DFT results

When SiMe3(OH) adsorbed on bare anatase TiO2(101) (molecular adsorption, coverage 0.86 nm⁻²) is calculated with r2SCAN+rVV10, the shortest adsorbate–surface O–Ti distance is 2.20 Å, the shortest hydrogen bond (O-H···O), adsorbate H to acceptor is 2.29 Å, the largest Si-O bond length change upon adsorption is 0.045 Å, the largest Si-C bond length change upon adsorption is -0.014 Å and the largest O-H bond length change upon adsorption is 0.013 Å.

We ran r2SCAN+rVV10 on iPrOH adsorbed on bare TiN(111), ending in Ti (molecular adsorption, coverage 1.08 nm⁻²) (remark: the slab's magnetism is unchecked; the slab's magnetism is probably much exaggerated; at best metastable, as a reacted form is lower in r2SCAN+rVV10) and found that its shortest adsorbate–surface O–Ti distance is 2.29 Å, its largest C-O bond length change upon adsorption is 0.071 Å, its largest O-H bond length change upon adsorption is 0.020 Å and its largest change in carbon-carbon bond length on adsorption is -0.015 Å.